- C11H10Cl2CuIN2S2 (space group P-1): r2SCAN+rVV10 average Bader volume of Cl 29.9 Å3
- Cs2CoSe2 (space group Ibam): r2SCAN+rVV10 average Bader volume of Cs 39.5 Å3, average Bader volume of Co 13.7 Å3, average Bader volume of Se 39.1 Å3
- TaV3C (space group Pnma): r²SCAN average Bader volume of Ta 16.9 Å3, average Bader volume of V 11.0 Å3, average Bader volume of C 10.8 Å3
- Cs2(SH)Cl (space group P4/nmm): r2SCAN+rVV10 average Bader volume of Cs 35.5 Å3, average Bader volume of H 5.8 Å3, average Bader volume of S 33.8 Å3, average Bader volume of Cl 34.5 Å3
- VCr5Rh6 (space group Immm): r²SCAN average Bader volume of V 9.2 Å3, average Bader volume of Cr 10.5 Å3, average Bader volume of Rh 16.9 Å3
- HfFe3Si2 (space group C2/m): r²SCAN average Bader volume of Hf 13.7 Å3, average Bader volume of Fe 12.3 Å3, average Bader volume of Si 15.2 Å3
- YScIn2 (space group Pmmm): r²SCAN average Bader volume of Y 18.6 Å3, average Bader volume of Sc 13.9 Å3, average Bader volume of In 32.4 Å3
- C7H14CdN2O11P2 (space group P-1): r2SCAN+rVV10 average Bader volume of N 12.7 Å3, average Bader volume of H 2.9 Å3, average Bader volume of Cd 14.2 Å3, average Bader volume of C 9.0 Å3, average Bader volume of P 3.5 Å3, average Bader volume of O 16.5 Å3
- CaNiRuGe2 (space group I-4m2): r²SCAN average Bader volume of Ca 13.3 Å3, average Bader volume of Ni 14.3 Å3, average Bader volume of Ru 19.6 Å3, average Bader volume of Ge 19.2 Å3
- Hg2B12H12 (space group P21/c): r²SCAN average Bader volume of Hg 28.4 Å3, average Bader volume of B 6.7 Å3, average Bader volume of H 10.6 Å3
- Gd2Ge2O7 (space group P1): r²SCAN average Bader volume of Gd 14.4 Å3, average Bader volume of Ge 7.8 Å3, average Bader volume of O 14.2 Å3
- Mg3PtAg (space group Cmcm): r²SCAN average Bader volume of Mg 6.8 Å3, average Bader volume of Pt 38.1 Å3, average Bader volume of Ag 29.4 Å3
- Tl6Ge2O7 (space group P-3): r²SCAN average Bader volume of Tl 34.1 Å3, average Bader volume of Ge 8.3 Å3, average Bader volume of O 15.7 Å3
- Ba3Au3Zn8 (space group C2/m): r²SCAN average Bader volume of Ba 26.4 Å3, average Bader volume of Au 28.4 Å3, average Bader volume of Zn 19.5 Å3
- C16H14CoN2O5 (space group P-1): r2SCAN+rVV10 average Bader volume of N 13.0 Å3, average Bader volume of H 5.6 Å3, average Bader volume of Co 9.6 Å3, average Bader volume of C 9.4 Å3, average Bader volume of O 16.4 Å3
- ErCuAl (space group P-62m): r²SCAN average Bader volume of Er 16.4 Å3, average Bader volume of Cu 23.0 Å3, average Bader volume of Al 15.8 Å3